- Nb5C4N [R-3m], neutral N-on-C antisite (site 2 of 2), 40-atom cell: r2SCAN mean outward shift of the defect site's first shell of neighbours 0.041 Å, largest shift of a host atom 0.049 Å